Measurements on NbN (phase not stated) find a formation enthalpy of -237.42 kJ/mol (298 K). DFT-PBEsol gives δ′-NbN an E_f of -1.37 eV/atom. HSE03 predicts that BaZnSbF (P4/nmm) (on the lattice of BaZnAsF) has a calculated band gap of 0.19 eV. revPBE+D3 predicts that orthorhombic SiO₂ (Ima2) (remark: doubtful: it relaxed to a cell whose proportions differ from the given one's by over 8%) has a directional harmonic mean hole mass ⟨1/m_h*⟩⁻¹ of 3.247 m₀. DFT-r2SCAN gives a 2D slab of PbZrBr₆ (biaxial in-plane strain ε = +1.5%) an E_vac − E_CBM of 4.25 eV. DFT-PBEsol predicts that Sc2V2CoCu (P4/mmm) has a net magnetization of 0.11 μB per atom. DFT-r2SCAN gives monoclinic LaAlTa₂O₈ (C2) (ε_biax = +1% in the (100) plane) (remark: doubtful) a directional harmonic mean hole mass ⟨1/m_h*⟩⁻¹ of 2.813 m₀. PBE+D2 gives rhombohedral Co₂Te₃ (R3̄) an E_f of -0.09 eV/atom. DFT-PBEsol predicts that CuPt-ordered In₂AsSb (ε_biax = -1.5% in the (101̄0) plane) has a cell parameter a of 4.485 Å, a c-axis length of 21.55 Å, a calculated density of 5.735 g/cm³, an average nearest-neighbor distance of 2.668 Å, a shortest Sb–neighbor distance in the first coordination shell of 2.760 Å and a maximum distance from Sb to its first-shell neighbors of 2.797 Å. Experimentally, unstrained CsMnI3 (P63/mmc) has a = 8.18, c = 6.95 Å (single crystal, X-ray diffraction). DFT-r2SCAN predicts that hexagonal CsMnI₃ (P6₃/mmc) (ε_biax = -1.2% in the (0001) plane) has a cell parameter a of 8.184 Å, a c-axis length of 6.968 Å, a calculated density of 4.671 g/cm³, an average nearest-neighbor distance of 3.141 Å, a shortest Cs–neighbor distance in the first coordination shell of 4.092 Å and a maximum distance from Cs to its first-shell neighbors of 4.232 Å. DFT-r2SCAN gives zinc-blende AlP (F-43m) (+0.8% uniaxial strain along [110]) a strain-induced change in total energy of 0.550 meV per atom and a σ_uniaxial (tensile > 0) of 1.073 GPa. DFT-r2SCAN predicts that orthorhombic La₃VO₇ (Cmcm) has a largest on-site spin moment of 0.000 Bohr magnetons. DFT-PBE gives tetragonal AgAs₂ (I4/mmm) an E_f of 0.24 eV/atom.